First-principles data

Crystal & Space group & Case & Functional & Remark & Result & experimental value \\
\hline
Ba₂SnGeF₈ & #99 & - & rVV10 & - & volume 16.7 Å³/atom & - \\
zinc mercury telluride Zn₅HgTe₆ & #156 & - & PET-OMat-S (machine-learned potential) & without LO-TO splitting & highest zone-center phonon 184 cm-1 & - \\
NiAs-type MoN & - & at p = 5 GPa & r2SCAN+rVV10 & - & theoretical band gap 0.00 eV & MoN (hexagonal, ordered, P63mc) at ambient pressure: band gap = 0 eV (a metal, no gap) \\
Ti3C2Ge & P63/mmc & -1.5% biaxial strain in the (0001) plane & DFT (PBEsol) & - & theoretical band gap 0.00 eV & unstrained Ti3C2Ge (MAX phase, P63/mmc): band gap = 0 eV (a metal, no gap) \\
Mn₂STe & #160 & - & DFT (PBE) & - & lattice constant a 4.170 Å; lattice constant c 21.08 Å; density 4.229 g/cm³; mean distance to the nearest neighbour 2.496 Å; shortest distance from S to its first shell of neighbours 2.400 Å; longest distance from S to its first shell of neighbours 2.488 Å & - \\
MgCuAsCl & #119 & - & PET-MAD-S 1.6 (machine-learned potential) & without LO-TO splitting & highest zone-center phonon 358 cm-1 & - \\
berndtite (SnS₂) & #164 & (0001) biaxial strain, ε_∥ = +1.6%, ε_⊥ = 0 & PBE+D3(BJ) & - & static dielectric constant 15.8 & unstrained SnS2 (P-3m1): static permittivity = 17.8 (in the basal plane, infrared reflectivity) \\
B₄N₃As & #25 & in the unit cell of B₄N₃P & DFT-LDA & - & theoretical band gap 0.00 eV & - \\